DFT results

With GGA-PBEsol, we obtain for Co substituting for Si at the coincidence interface of B20 CoSi(001) with Ti(0001) (one antisite atom per 1.15 nm², matched at 6:15 surface cells, rotated by 0°, Ti strained by 3.4% and -0.5%) (remark: not checked against measurements; an idealized interface, with no sites tried inside the Ti; the partner has distorted; a lower structure may exist; the interface was relaxed in a higher electronic state) an energy change on moving the solute from a substitutional site in bulk CoSi to the most stable segregation site of -0.62 eV.
With r²SCAN, we obtain for Cl substituting for Si at the coincidence interface of B20 CoSi(001) with Ta-terminated WC-type TaN(0001) (one solute atom per 1.54 nm², matched at 8:21 surface cells, rotated by 0°, TaN strained by -0.5% and -1.5%) (remark: not checked against measurements; an idealized interface, with no sites tried inside the TaN; the host has moments that may be an artifact; the interface was relaxed in a higher electronic state) an energy change on moving the solute from a substitutional site in bulk CoSi to the most stable segregation site of -2.25 eV.
Calculations on B substituting for Si at the coincidence interface of B20 CoSi(001) with O-terminated α-quartz SiO2(0001) (substituting for Si 0.3 Å from the interface plane, towards the SiO2, one solute atom per 1.54 nm², matched at 8:7 surface cells, rotated by 0°, SiO2 strained by 2.9% and 1.8%) with r²SCAN (remark: not checked against measurements; an idealized interface, with no sites tried inside the SiO2; the partner has distorted; the host has moments that may be an artifact; the interface was relaxed in a higher electronic state) yield an E_seg vs. substitutional solute in bulk CoSi (E_seg < 0: segregation favored) of -0.73 eV.
With r²SCAN, we obtain for S substituting for Co at the coincidence interface of B20 CoSi(001) with Ru(0001) (substituting on the most open Co site, one solute atom per 0.96 nm², matched at 5:15 surface cells, rotated by 11.6°, Ru strained by 2.5% and -1.4%) (remark: not checked against measurements; an idealized interface, with no sites tried inside the Ru; the host has moments that may be an artifact; the interface was relaxed in a higher electronic state; the solute relaxes over 1 Å off that site) an E_seg vs. substitutional solute in bulk CoSi (E_seg < 0: segregation favored) of -3.41 eV.
Calculations on Si substituting for Co at the coincidence interface of B20 CoSi(001) with TiN(001) (substituting for Co 1.9 Å from the interface plane, one antisite atom per 0.77 nm², matched at 4:9 surface cells, rotated by 0°, TiN strained by -2.4% and -2.4%) with r²SCAN (remark: not checked against measurements; an idealized interface, with no sites tried inside the TiN; the host has moments that may be an artifact; the interface was relaxed in a higher electronic state) yield an E_seg vs. substitutional solute in bulk CoSi (E_seg < 0: segregation favored) of -1.48 eV.
Calculations on Si substituting for Co at the coincidence interface of B20 CoSi(001) with bcc Ta(110) (one antisite atom per 1.15 nm², matched at 6:15 surface cells, rotated by 1°, Ta strained by 2.7% and -3.2%) with GGA-PBEsol (remark: not checked against measurements; an idealized interface, with no sites tried inside the Ta; the interface was relaxed in a higher electronic state) yield an energy change on moving the solute from a substitutional site in bulk CoSi to the most stable segregation site of -2.31 eV.